Calculated properties

[r2SCAN+rVV10] a free-standing (-101) film of 8 cation layers cut from monoclinic (P21/c) ZrO2, with 3 HF taken up on each face per 35 Å² cell (remark: the same calculation in HSE06 missed its lab check; sensitive to the arrangement of H; the k-mesh can miss a band edge): average bulk-referenced IP of the two surfaces = 7.97 eV
[one-shot HSE06 on r2SCAN+rVV10 orbitals and geometries] unsupported 8-cation-layer (110) slab cleaved from ferroelectric o-HfO₂ (Pca21), polar axis c, 2×1 cell, bare (remark: not checked against measurements; the k-mesh can miss a band edge): mean ionization potential (IP) of the top and bottom surfaces = 6.61 eV, average electron affinity (EA) of the top and bottom surfaces = 1.38 eV, computed Eg (counting any surface states) = 5.22 eV